compound, space group, system, theory, remark, result
ferroelectric orthorhombic HfO₂, -, "defect pair of a substitutional Si impurity at the Hf site and a substitutional Ta impurity at the Hf site (Si_Hf–Ta_Hf), charge +1, C1 symmetry", DFT-r2SCAN, the structure may be metastable in r2SCAN, average Si–O bond length over 4 bonds to the defect Si 1.677 Å; net μ_spin 0 μ_B
monoclinic ZrO₂, P2₁/c, "defect pair of a substitutional Al impurity at the Zr site and a substitutional Si impurity at the Zr site (Al_Zr–Si_Zr), charge -1, C1 symmetry", DFT-r2SCAN, -, average distance between the defect Si and its 4 neighbouring O atoms in a supercell of 72 lattice sites sampled at a single k-point 1.656 Å; average distance between the defect Al and its 2 neighbouring O atoms in a supercell of 72 lattice sites sampled at a single k-point 1.889 Å; net μ_spin 0 μ_B
β-Ga₂O₃, C2/m, "defect pair of a substitutional Be impurity at the Ga site and a substitutional Si impurity at the Ga site (Be_Ga–Si_Ga), charge 0, at a 4-fold site of Ga, C1 symmetry", HSE06 at r²SCAN's lattice, -, average Si–O bond length over 4 bonds to the defect Si 1.654 Å; average Be–O bond length over 2 bonds to the defect Be 1.658 Å
bixbyite Y₂O₃, -, "defect pair of a substitutional Si impurity at the Y site and an O self-interstitial (Si_Y–Oᵢ), charge -1, C1 symmetry", RPBE at r²SCAN's lattice, -, average Si–O bond length over 4 bonds to the defect Si 1.659 Å; d_min(O–Si) at the defect 1.641 Å